First-principles data

Q: What does DD-RSH-CAM give for a Pd-for-B substitution in Al7BN8 (No. 8) (ordered phase of the alloy)?
A: The nearest-neighbour Pd–N distance, charge state -1 is 2.16 angstrom, the palladium displacement from the lattice site in the -1 charge state is 0.17 angstrom, the nearest-neighbour Pd–N distance, charge state -2 is 2.19 angstrom, the palladium displacement from the lattice site in the -2 charge state is 0.19 angstrom, the nearest-neighbour Pd–N distance, charge state -3 is 2.30 angstrom and the palladium displacement from the lattice site in the -3 charge state is 0.31 angstrom.